rhombohedral Li2PtOsO6 (space group R-3, #148), neutral point defect Va_Pt, 40-atom host supercell, chemical potentials taken from the elemental phases; MS2 (remark: doubtful: it includes the strain energy of another functional's geometry); formation energy 1.3 eV
orthorhombic CsKBrI (space group Pmm2, #25), neutral point defect Va_Br, 32-atom supercell, +1% in-plane biaxial strain, (100)-oriented in the ordered crystal's frame, pure-element reservoirs; PBEsol; formation energy 3.9 eV